First-principles data

Crystal; Case; Functional; Remark; Result
InGaZnO4 (amorphous, low density, 5.53 g/cm³); "Zn atom (bonded to 5 O; 2.48 Å from the defect) at interstitial H (charge -1; as a hydroxyl; nearest metals Ga at 2.4 Å, Zn at 2.5 Å, In at 3.1 Å, Ga at 3.4 Å and Zn at 3.6 Å)"; LAK on r2SCAN geometries; "such values missed their lab check; a learned potential made the glass; metals trap two of the electrons, and in HSE06 such forms are almost never as stable as charge +1; includes a lasting rearrangement of the glass"; nuclear quadrupole coupling constant C_Q of ⁶⁷Zn -17.7 MHz
(101) surface of α-cristobalite SiO2 with 4.9 Q³ silanols/nm²; "band of the Si-O stretch of OH bonded to Si (mixed with the motion of the slab's own bonds; the 2nd highest in wavenumber of 3 such; one mode per cell) at the reacting site after the step O-H* + Si(nPr)(OMe)3 → O-Si(nPr)(OMe)2* + MeOH, 1.6 nm² cell"; rev-vdW-DF2; the product may have lower forms; average bond length for the stretching mode 1.633 Å